Q: What does r2SCAN give for intermetallic NbIrCoCu (space group F$\bar{4}$3m) (remark: without LO-TO splitting)?
A: The ω$_{max}$(Γ) is 221 cm-1.

Q: What does MS1 give for PdAg (space group Pmmn)?
A: The cell volume per atom is 15.7 Å3/atom.

Task: estimate the LDA result for C$_4$H$_4$AlI$_3$N$_2$ (space group P$\bar{1}$) (remark: doubtful: it includes the strain energy of another functional's geometry).
Answer: heat of formation -0.41 eV/atom

Q: What does PET-MAD-S 1.6 (machine-learned potential) give for F6K2LaNa (space group No. 87)?
A: The heat of formation is -3.52 eV/atom.

Q: What does LDA give for AlBN$_2$ (space group Pmm2) (at 4 GPa)?
A: The electron effective mass m* is 0.64 m_e.

Task: estimate the HSE06 result for intermetallic Nb$_3$Mo$_{13}$ (space group Amm2).
Answer: calculated bandgap 0.00 eV

Task: estimate the rigid-ion Morse (force field) result for Cu2FeAlO4 (space group P-3m1).
Answer: cell volume per atom 10.4 Å3/atom

Task: estimate the HSE06 result for intermetallic V$_{10}$Ru (space group C2/m) (+2% biaxial strain parallel to (001)).
Answer: D(E) averaged from about 0.4 eV below to about 0.4 eV above E$_F$ 0.879 states/eV per atom, strain energy 5.176 meV per atom and average in-plane stress (tensile positive) 3.053 GPa